rhombohedral Ga2O3(01-12)/body-centered cubic Nb(100) interface | r2SCAN+rVV10 (remark: an idealized interface; this method failed its lab check) | high-frequency (clamped-ion) inverse interface capacitance: -1.5 m²/F | EOT adder in the frozen-ion approximation: -0.5 angstrom
Fm-3m Co2MnSi(110) on Amm2 KNbO3(010) | r2SCAN+rVV10 (remark: this method failed a lab check: work of separation) | interfacial work of separation: 1.13 J/m^2
Pb(111) on top of Si-terminated Mo3Si(110) | r2SCAN+rVV10 | interfacial work of separation: 1.29 J/m^2 | interfacial work of adhesion (bounded above by 2γ of the metal): 0.93 J/m^2 | θc: 0 ° | interlayer distance at the interface: 2.29 angstrom
P-3m1 HfS2(0001) on Fm-3m ZrO2(111) | r2SCAN+rVV10 | interfacial work of separation: 0.44 J/m^2 | minimum distance across the interface d_min: 3.28 angstrom | interface dipole: -0.58 eV
crystalline MoTaN2 on amorphous HfO2 with 2 O/nm² between them | r²SCAN (remark: a learned potential made the glass; this method failed its lab check) | eWF: 4.016 eV
cubic GaN(110) with a tetragonal Zr3Si(110) overlayer | r2SCAN+rVV10 with HSE06 band edges (remark: this method failed a lab check: a barrier's change between two metals on one substrate) | ΦBn: 0.97 eV | ΦBp: 2.04 eV
monoclinic MgV2O6(001) with a tetragonal TiSb2(110) overlayer | r2SCAN+rVV10 with HSE06 band edges (remark: this method failed a lab check: a barrier's change between two metals on one substrate) | ΦBn: 0.54 eV | ΦBp: 3.44 eV
cubic RuSe2(100)/half-Heusler LiAlGe(100) interface | r2SCAN+rVV10 | interfacial work of separation: 1.55 J/m^2 | minimum distance across the interface d_min: 2.39 angstrom | interface dipole: 0.50 eV